Simulation summary

Calculations on TiSiO4 (#119) with PBEsol (remark: without LO-TO splitting) yield a highest zone-center phonon frequency of 799 cm⁻¹.

With mBJ, we obtain for PbZnSe2 (Pmn21) a mean electron effective mass of 0.54 electron masses.

Calculations on Ca2TiO4 (#139) with HSE06 yield a volume of 12 Å³ per atom.

With PBEsol+D3(BJ), we obtain for AgAlSe2 (#115) (+2.4% biaxial strain in the (001) plane, other dimensions held) a calculated band gap of 0.6 eV. In experiments on unstrained AgAlSe2 (chalcopyrite, I-42d), the band gap is 2.55 eV.

With optB88-vdW, we obtain for ordered TaAs1.25P0.75 (#1) (remark: doubtful: it includes the strain energy of another functional's geometry) an energy of mixing from TaP2 and TaAs2 in the C2/m structure of 14.31 meV/atom.

Calculations on wurtzite GaAs (-3% biaxial strain in the (11-20) plane) with r2SCAN+D3(BJ)-ATM yield a calculated smallest direct gap of 0.791 eV. Experimentally, unstrained GaAs (sphalerite, F-43m) has a band gap of 1.43 eV (at Γ).

Calculations on stannite Cu2CdSnS4 (I-42m) (-1.2% uniaxial strain along [001]) with PBEsol (remark: without LO-TO splitting) yield a highest zone-center phonon frequency of 340 cm⁻¹.

With BEEF-vdW, we obtain for VAsO5 (#129) (remark: without LO-TO splitting) a highest zone-center phonon frequency of 1044 cm⁻¹.